formula, space group, case, method, remark, result
B3 C1 Ni8, P422, -, DFT-HSE06, -, average DOS within approximately ±0.4 eV of the Fermi level 0.361 states/eV per atom
As3 Cd2 P1 Pb1 Sn1, P1, +1% biaxial strain in the (001) plane, DFT-PBEsol, -, first-shell Sn bond distance (max.) 2.633 Å; perpendicular strain ε⊥ along the (001) normal -1.213 %
Bi2 Na2 O2 S1 Se1, Cm, -, DFT-r2SCAN, -, ρ 6.463 g/cm^3; average nearest-neighbor distance 2.493 Å; unit-cell parameter a 17.28 Å; b 5.754 Å; lattice parameter c 9.421 Å; lattice angle β of the conventional cell 92.70 deg
AgTaO3, C2/m, at 3 GPa, DFT-r2SCAN, -, effective mass of electrons 0.52 m0
Fe1 O6 Rb2 Se2, R-3m, on the lattice of K2FeSe2O6, DFT-PBEsol, -, K0 76 GPa
MgCdCo2Ni2In2, P-4m2, -, DFT-HSE06, -, computed electronic band gap 0.0 eV
iron gold silicide Fe2Au5Si, Pbam, -, DFT-PBEsol, not the ground state, atomic volume 15 A^3/atom
4H-Ag, P63/mmc, -1% uniaxial strain along [0001], DFT-PBEsol, "doubtful: the k-mesh, or the interpolation on it, may be too coarse", ΔE vs. the undeformed cell 0.810 meV per atom; σ_uniaxial (tensile > 0) -1.648 GPa